Simulation summary

According to harmonic transition-state theory on optB88-vdW//rev-vdW-DF2, dissociation of adsorbed SiH3CH3 into adsorbed SiH2CH3 and adsorbed H on Ni-terminated δ-Ni2Si(100), axes ordered b < a < c, at a CH3 precoverage of 7.6 nm⁻² (simulation cell of 1.05 nm² in the surface plane) (remark: the same calculation in rev-vdW-DF2 missed its lab check on clean surfaces' barriers; the layer rearranges into a higher form than its reference, and a lower one may exist; the search may have missed a lower arrangement of the layer; getting through the layer probably has a higher barrier) has a 200 °C forward rate constant, log10(k/s⁻¹) of 3.4, a 300 °C forward rate constant, log10(k/s⁻¹) of 4.5, a 400 °C forward rate constant, log10(k/s⁻¹) of 5.3 and a log10 of the reactive sticking probability at 300 °C, assuming no blocking by the layer of -7.6.